First-principles data

(110)-oriented AgNiSc2 surface in P4/mmm, 4.5 Å film; BEEF-vdW; calculated bandgap: 0.00 eV
(11-20)-oriented PdSbSr surface in P-6m2, 6.8 Å film; r²SCAN; calculated bandgap: 0.00 eV
(101)-oriented copper(II) sulfate surface in P-42c, 7.9 Å film; HSE06; calculated bandgap: 3.37 eV
AuCu2Sn3 in P-3m1; HSE06; calculated bandgap: 0.00 eV
NaSr3Sb2H in Immm; HISS+SOC; calculated bandgap: 1.59 eV
(110)-oriented CaIn4Ni surface in Cmcm, 8.5 Å film; HSE06; calculated bandgap: 0.00 eV
Co3GaMg2 in P6_3/mmc; PBEsol+DMFT; calculated bandgap: 0.00 eV
antimony(III) oxide in P2_1/c; HSE06; calculated bandgap: 3.24 eV; vs measured: Sb2O3 (phase not stated): band gap 4.2 eV